Calculated properties

HSE06 predicts that lead zirconate (PbZrO3) (No. 11) (pressurized to 8 GPa) has a calculated min. direct gap of 4.004 eV. mBJ gives Ba2AgO2I (No. 166) a calculated min. direct gap of 3.674 eV. PBEsol gives BaAs2B2O7 (No. 155) (with the lattice vectors of BaSb2B2O7) a static dielectric constant of 13.9. r2SCAN gives RuWO5 (No. 38) a density of states within about 0.2 eV of the Fermi energy of 0.234 states/eV per atom. r2SCAN gives ScZnAlO4 (R3m) (-3.6% uniaxial strain along [0001], other dimensions held) a calculated band-gap energy of 4.05 eV. GFN1-xTB (tight binding) predicts that titanium dioxide (TiO2) (No. 33) (ε = +2% along [010], all other strain components zero) has an E_strain of 2.173 meV per atom and a stress along the uniaxial loading direction (positive for tension) of 1.630 GPa. r2SCAN predicts that Rh3Sn (No. 139) has a lowest optical phonon frequency at Γ (imaginary shown as negative) of 122.6 cm-1. WC+SOC predicts that RuNiCuAl3 (No. 99) has a density of states within about 0.2 eV of the Fermi energy of 0.385 states/eV per atom.